Computed values

* Co3Cu2Pd2Ni [P-4m2], on the lattice of Co3Pt2Pd2Ni: v2-sregTM magnetization M 0.84 Bohr magnetons per atom
* CsTmO2 [R-3m], on the lattice of RbTmO2: DFT (r2SCAN) magnetization M 0.50 Bohr magnetons per atom
* tetragonal Hf4CrCN4 [I4mm, #107]: hybrid DFT (HSE06) magnetization M 0.33 Bohr magnetons per atom
* trigonal Pb2VMo2Se10 [P-3m1, #164]: r²SCAN+rVV10 magnetization M 0.08 Bohr magnetons per atom
* rhombohedral MoFeIrSi [R3m, #160]: DFT (PBEsol) magnetization M 0.00 Bohr magnetons per atom
* MnCu5Al [P4/mmm], on the lattice of MnAu5Al: hybrid DFT (HSE06) magnetization M 0.00 Bohr magnetons per atom
* orthorhombic CoPd5 [Cmmm, #65], at 7.5 GPa: DFT-LDA magnetization M 0.61 Bohr magnetons per atom
* CrFe5Al2 [I4/mmm], +2.4% uniaxial strain along [001], other dimensions held: DFT (PBEsol) magnetization M 0.52 Bohr magnetons per atom